| compound | symmetry | system | method | result |
|---|---|---|---|---|
| MgPo | P63/mmc | (10-13) surface | r2SCAN+rVV10 | surface energy 0.5 J/m² |
| Mn3Te | Pmmn, orthorhombic | - | r2SCAN | volume 21 Å³ per atom |
| MoB2O6 | C2, monoclinic | - | HSE06 | electronic permittivity 2.34; lowest optical vibration at Γ 26 cm⁻¹; highest vibration at Γ, with the longitudinal shift 1496 cm⁻¹ |
| LiCa2NiN2 | Pmmm | - | r2SCAN | volume 15 Å³ per atom |
| Sr2AlNbO6 | Fm-3m | - | r2SCAN | shear modulus 117 GPa; Young's modulus 290 GPa |
| Zr2Nb4In | I4/mmm, tetragonal | - | r2SCAN+rVV10 | magnetic moment 0.0 μB per atom |
| SrCdHf2N4 | R-3m, rhombohedral | - | r2SCAN+rVV10 | magnetic moment 0.0 μB per atom |
| Sc2SbTe | R-3m | - | r2SCAN+rVV10 | volume 25 Å³ per atom |
| WBSe2S | P3m1, trigonal | - | HSE06+D3 | theoretical least direct gap 1.43 eV; theoretical band gap with spin-orbit coupling 1.02 eV; density 7.60 g/cm³; energy above competing phases 36 meV/atom |
| Zr5N6 | C2/m, monoclinic | - | r2SCAN | magnetic moment 0.0 μB per atom |
| CaAu2Si2(101) | I4/mmm, tetragonal | - | PBEsol | surface energy 1.0 J/m² |
| SrMnO3 | Pm-3m | - | HSE06, on the structure from r2SCAN+U, of the electrons alone, at long wavelengths | birefringence 0.000; refractive index 2.697 |
| Sr3Pd2Cu(11-20) | P-3m1, trigonal | - | r2SCAN | surface energy 0.6 J/m² |
| wurtzite silicon carbide | - | - | PBEsol, with HSE06's band energies | weighted hole mobility, the mobility times the density-of-states mass to the power 3/2 300 cm²/(V s); hole mobility in the basal plane, where the crystal is tetragonal, trigonal or hexagonal 150 cm²/(V s) |
| CaMnSiS4 | I222, orthorhombic | - | r2SCAN | magnetic moment 0.0 μB per atom |
| Ba6Gd2Mo3O18 | R-3, rhombohedral | - | r2SCAN | density 6.56 g/cm³; energy above competing phases 0 meV/atom; cohesive energy 6.02 eV/atom |
| GeSbTe3 | P-31m | - | HSE06 | theoretical least direct gap 0.88 eV; density 5.49 g/cm³; energy above competing phases -13 meV/atom |
| TaBO4 | I41/amd | - | r2SCAN with the gap of HSE06, with independent particles | highest principal long-wave refractive index 2.13; energy of the single oscillator that stands for its dispersion 10.3 eV |
| Ti4ON4 | I4/m, tetragonal | - | r2SCAN | theoretical band gap 0.0 eV |
| Ti5Sb3 | P63/mcm, hexagonal | - | r2SCAN | shear modulus 26 GPa; Young's modulus 72 GPa |
| TaIr2B2 | Cc, monoclinic | - | r2SCAN | volume 11 Å³ per atom |
| ScNbN2 | P21/m | - | r2SCAN | bulk modulus 257 GPa |
| Fe3CoNi4 | I4/mmm, tetragonal | - | r2SCAN | largest atomic moment 3.01 μB; magnetisation 1.75 T; size of the spin polarisation at Fermi level 41 %; lead of parallel spins over the best other order 138 meV per magnetic atom |
| GaAl2Sb3 | Cc | - | r2SCAN+rVV10 | volume 29 Å³ per atom |
| CrFeB4(001) | Pmmn, orthorhombic | - | r2SCAN | surface energy 2.8 J/m² |
| hexagonal hafnium diboride | - | spin-orbit: if heavy | the bands' velocities (r2SCAN, with PBEsol's spin-orbit correction) | plasma energy in r2SCAN, with any correction for spin-orbit coupling 4.63 eV |
| CsCl3 | P63/mmc | - | HSE06+D3 | theoretical least direct gap 3.54 eV; theoretical band gap with spin-orbit coupling 3.53 eV; density 3.35 g/cm³; energy above competing phases 78 meV/atom |
| GeSiF6 | C2/c, monoclinic | - | HSE06 | theoretical band gap 7.1 eV |
| SrGaSn | P63/mmc, hexagonal | - | r2SCAN | magnetic moment 0.0 μB per atom |
| SmPd2Bi | Fm-3m | - | r2SCAN | density 11.30 g/cm³; energy above competing phases 110 meV/atom; states at Fermi level 0.30 per eV per atom |
| Sc18CO6N11 | Pmm2, orthorhombic | - | r2SCAN | formation energy -2.5 eV per atom |
| Cu3Au-type ZrIr3 | - | - | r2SCAN+rVV10 | theoretical band gap 0.0 eV |